Computed values

the aqueous oxidation of the Si-H bond of SiH-H on an edge of a ten-atom cage cut from silicon and capped with H, as on a (100) face (a cluster model of silicon) by H2O2 (3 extra explicit H2O, [etchant] = 1 M, multistep oxidation pathway) was studied in r2SCAN-D4/SMD//B3LYP-D4 (remark: this method missed its lab check), where its Gibbs free energy of the reactant complex relative to the separated reactants at 25 °C equals 30.1 kJ/mol, its G(adduct intermediate) − G(separated reactants) at 25 °C equals 87.0 kJ/mol, its TS2 free energy at 25 °C referenced to infinitely separated reactants (H-O bond making, Si-H and O-O bond breaking) equals 94.2 kJ/mol and its Gibbs free energy change from the separated reactants to the product complex at 25 °C equals -389.1 kJ/mol.
Within HSE06 on r2SCAN+rVV10 geometries, a free-standing (001) film of 6 cation layers cut from tetragonal (P42/nmc) HfO2 (indexed on a 3.6 × 3.6 × 5.2 Å cell, at +1.5% biaxial strain, bare) (remark: not checked against measurements; it may have no barrier to the lower form; only metastable; the k-mesh can miss a band edge) is found to have an E_vac − E_CBM(bulk) averaged over both faces of 2.69 eV.